Calculated properties

| crystal | space group | system | method | remark | result |
|---|---|---|---|---|---|
| gaseous SiCl3(OSiH3)⁺ | - | doublet, cation of: trichloro(siloxy)silane | ωB97X-D3(BJ) | - | center-to-ligand d_min(Si–Cl) 1.975 Å; longest centre–ligand distance r_max(Si–Cl) 2.168 Å; Si(center)–O(ligand) distance 1.622 Å; smallest Cl-Si-Cl angle (at the central atom) 107 degrees; largest Cl-Si-Cl angle (at the central atom) 115 degrees; smallest Cl-Si-O angle (at the central atom) 99 degrees |
| 3R-InSe | - | sulfur dopant on a selenium site (S_Se), site 3a, first shell 3 × In at 2.65 Å on average, μi = μi(elemental) | HSE | not checked against measurements | formation energy with the Fermi level at midgap -0.03 eV; preferred defect charge q with the electron chemical potential at mid-gap 0.00 e; defect formation energy at the valence band maximum (q = 0) -0.03 eV |
| gaseous HfCl3(OtBu)⁺ | - | doublet, cation of: (tert-butoxo)trichlorohafnium | ωB97X-D3(BJ) | - | Hf(center)–Cl(ligand) distance 2.294 Å; internuclear separation R(Hf–O) 2.031 Å; minimum bond angle θ(Cl–Hf–Cl) 112 °; largest chlorine–hafnium–chlorine bond angle 114 °; narrowest Cl–Hf–O angle 102 °; max. bond angle Cl-Hf-O 109 ° |
| (31-40)-plane 180° domain wall of wz-SiC | - | IDB* inversion domain boundary, kinks every 3½ unit cells, wall step by motion of these kinks, biaxial strain of -2% normal to the c axis | LDA on r²SCAN+rVV10 geometries | not checked against measurements | areal energy density of the domain wall 604.5 mJ/m²; areal energy barrier for rigid domain-wall motion by one step 302.0 mJ/m² |
| alpha-cristobalite SiO2 (101) surface, single silanol coverage 4.9 /nm² | - | reaction O-Hf(OMe)3* → O-HfH(OMe)2* + H2C=O (β-hydride elimination; following O-H* + Hf(OMe)4 → O-Hf(OMe)3* + MeOH; the grafted Hf is bonded to one O and one OH of the surface), 1.63 nm² supercell | rev-vdW-DF2//r²SCAN+rVV10 | not checked against measurements | reaction energy ΔEr to the isolated products 2.91 eV; pre-desorption reaction energy (to adsorbed products) 2.27 eV; desorption energy of the volatile product 0.64 eV |
| gaseous ZnEt(OEt) | - | name: ethoxo(ethyl)zinc | B2GP-PLYP-D3(BJ)//ωB97X-D3(BJ) | not checked against measurements | first vertical ionization energy 9.31 eV; AIE 8.90 eV |
| HfCp2Me2 adsorbed on Si0.5Ge0.5(100)-(2×1), with one H on each dimer atom | - | coverage 0.82 per nm², intact | r²SCAN+rVV10 | not checked against measurements; one random arrangement of the alloy | ΔE_ads (negative means binding) -0.56 eV |
| monoclinic P21/c Hf0.5Zr0.5O2 (001) film sandwiched between short-circuited Ru(0001) electrodes | - | 8 cation planes thick, ordered alloy, clamped to the polar phase's lattice, twofold axis a along the polar phase's long axis, hcp Ru strained to fit the film, abrupt single-domain model | RPBE on r²SCAN+rVV10 geometries | the same calculation in HSE06 missed its lab check; the electrode is strained by up to 5.9% | mean electron SBH of the two contacts 1.12 eV; hole Schottky barrier φp (top and bottom interface average) 2.80 eV |
| amorphous InGaZnO4 with 6.9 OH per nm² | - | reaction O-[C3H9Si]* + Hf(NMe2)4 → O-Hf(NMe2)3* + [C3H9Si]NMe2 (Hf(NMe2)4 = tetrakis(dimethylamido)hafnium) at a full inhibitor layer of (dimethylamino)trimethylsilane (bound by SiMe3(NMe2) + H* → SiC3H9* + C2H7N; 3.4 per nm²), 1.16 nm² cell | rev-vdW-DF2//r²SCAN+rVV10 | not checked against measurements; one patch of a glass that a learned potential made; the slab has a lower form | reaction energy from the separated reactants to the adsorbed products 1.59 eV; energy of the separated products relative to the separated reactants 0.26 eV |
| wurtzite GaN | P63mc | barium dopant on a gallium site (Ba_Ga), q = -1, defect density 1×10²⁰ cm⁻³, without phonon-carrier scattering, orientational average | r²SCAN + T-matrix and Boltzmann transport | this method missed its lab check on dopants that give free carriers; the defect's scattering is probably a little low | lattice thermal conductivity κL at room temperature for a boundary mean free path of 20 nm 15.4 W/mK; lattice thermal conductivity κL at room temperature for a boundary mean free path of 100 nm 31.2 W/mK; lattice thermal conductivity κL at room temperature for a boundary mean free path of 1000 nm 49.5 W/mK |
| ClF3 on fluorinated wurtzite ZnO(10-10) with 11.9 F/nm² | - | non-dissociative adsorption, θ = 0.75 nm⁻² | r²SCAN+rVV10 | the surface is metastable, as it has a lower form; at best metastable, as a reacted form is lower in r2SCAN+rVV10 | length of the shortest adsorbate-to-surface F-Zn bond 2.09 Å; largest Cl-F bond length change upon adsorption 0.259 Å |
| amorphous HfO2 with 6.7 OH/nm² | - | reaction C5H7O2* + H2O → Hacac + OH* at a full inhibitor layer of acetylacetone (enol) (bound by Hacac + OH* → C5H7O2* + H2O; 3.3 per nm²), surface cell area 1.19 nm² | HSE06-D3(BJ)//r²SCAN+rVV10 | r2SCAN+rVV10 missed its lab check on layers' densities and losses; one patch of a glass that a learned potential made | energy of the separated products relative to the separated reactants 0.80 eV |
| 5-layer MoS2 with AbA BcB AbA BaB AcA stacking | - | stacking listed bottom to top, anions in uppercase | r²SCAN+rVV10 | not checked against measurements | vacuum-aligned VBM at Γ (upper-side vacuum) -5.555 eV; fraction of the VBM probability density in layer 1 from the bottom 8 %; fraction of the VBM probability density in layer 2 from the bottom 35 %; fraction of the VBM probability density in layer 3 from the bottom 34 %; fraction of the VBM probability density in layer 4 from the bottom 18 %; fraction of the VBM probability density in layer 5 from the bottom 4 % |
| incoming H atom adsorbed on Ru(0001) with 5.9 C2H5 per nm² already on the surface | - | supercell area of 1.02 nm² | optB88-vdW//rev-vdW-DF2 | the same calculation in rev-vdW-DF2 missed its lab check on clean surfaces | formation energy w.r.t. H2 gas -0.49 eV; adsorption energy relative to that on the clean surface (positive = destabilized) 0.07 eV |
| isolated slab of 10 cation layers cleaved from bulk brookite TiO2 parallel to (001) | - | bare slab, Miller indices for a 9.2 × 5.4 × 5.1 Å cell | r²SCAN+rVV10 | not checked against measurements | cation Bader charge averaged over cation layer 1 on both sides (layer 1 = outermost) 2.24 e; cation Bader charge averaged over cation layer 2 on both sides (layer 1 = outermost) 2.34 e; cation Bader charge averaged over cation layer 3 on both sides (layer 1 = outermost) 2.35 e; cation Bader charge averaged over cation layer 4 on both sides (layer 1 = outermost) 2.35 e; cation Bader charge averaged over cation layer 5 on both sides (layer 1 = outermost) 2.35 e |
| CH3C(CH2)CH3 adsorbed on Mo(321) | - | - | r²SCAN+rVV10//rev-vdW-DF2 | the same calculation in rev-vdW-DF2 missed its lab check on binding energies | ΔG_ads (harmonic approximation, 200 °C, 10 Pa) -0.71 eV; ΔG_ads (harmonic approximation, 300 °C, 10 Pa) -0.46 eV; ΔG_ads (harmonic approximation, 400 °C, 10 Pa) -0.20 eV |